First-principles data

DFT-PBEsol gives the asymmetric 45.0° grain boundary (4 -4 1)/(-1 -14 10) (Σ99) in fluorite CoSi2 (remark: not checked against measurements) a grain boundary energy of 1.28 J/m². DFT-r2SCAN gives the (40-45) twin boundary of TaN with the WC structure (remark: not checked against measurements; a lower structure may exist) a grain boundary energy of 2.479 J/m² and an excess volume per area of 0.50 Å. RPBE predicts that the asymmetric 35.4° grain boundary (1 -4 1)/(-11 -4 5) (Σ27) in fcc Ir (remark: not checked against measurements) has a grain boundary energy of 1.81 J/m². DFT-r2SCAN predicts that the Σ37 (610)[001] symmetric tilt grain boundary in bcc W (remark: this method missed its lab check) has a grain boundary energy of 2.403 J/m² and an excess volume per area of 0.24 Å. DFT-PBEsol predicts that the Σ3 (11 11 -1)/(115)[1-10] asymmetric tilt grain boundary in fcc Cu (remark: the same calculation in r2SCAN missed its lab check; may depend on the cell's size) has a grain boundary energy of 0.510 J/m². RPBE predicts that the Σ9 (111)/(-1-15)[1-10] asymmetric tilt grain boundary in bcc Mo (remark: the same calculation in r2SCAN missed its lab check) has a grain boundary energy of 2.027 J/m². DFT-PBEsol gives the Σ75 (7-51)[11-2] symmetric tilt grain boundary in fluorite NiSi2 (remark: not checked against measurements; a lower structure may exist; may depend on the cell's size) a grain boundary energy of 0.937 J/m². DFT-r2SCAN predicts that the Σ65 (11 3 0)[001] symmetric tilt grain boundary in bcc Ta (remark: this method missed its lab check) has a grain boundary energy of 1.529 J/m² and an excess volume per area of 0.21 Å. DFT-PBEsol gives the Σ3 (441)/(225) asymmetric tilt grain boundary about [1-10] in RuAl (CsCl structure) (remark: not checked against measurements) a grain boundary energy of 1.570 J/m². DFT-r2SCAN predicts that the (503)[010] STGB in β-Sn (remark: this method missed its lab check; r2SCAN puts another bulk phase lower; may depend on the cell's size; the boundary is a wide layer; sensitive to the k-points) has a grain boundary energy of 0.214 J/m² and an excess volume per area of 0.09 Å. DFT-PBEsol predicts that the Σ17(530)[001] STGB in diamond-cubic Si (remark: not checked against measurements) has a grain boundary energy of 0.538 J/m². DFT-r2SCAN predicts that the Σ7 (321)[-111] symmetric tilt grain boundary in bcc Nb (remark: this method missed its lab check) has a grain boundary energy of 1.003 J/m² and an excess volume per area of 0.10 Å.